Simulation summary

When atomic F adsorbed on amorphous SiO2 with 2.1 OSiMe3 and 2.1 OH per nm² (areal density of adsorbates: 0.69 nm⁻²) is calculated with RPBE-D3//r2SCAN+rVV10 (remark: not checked against measurements; one small patch, and a learned potential made the glass; the surface is metastable, as it has a lower form; at best metastable, as a reacted form is lower in r2SCAN+rVV10; a bond of the surface opens), the adsorption energy E_ads (negative = exothermic) is -1.80 eV and the E_ad referenced to 0.5 F₂ is -0.82 eV.